## K1 Li6 Na1 O8 Pb2 (space group No. 1)
DFT (PBEsol) results
remark: doubtful: the cell and its end members may not have kept one structure
mixing enthalpy with respect to P1̄ KLi₃PbO₄ and P1̄ NaLi₃PbO₄: 8.146 meV per atom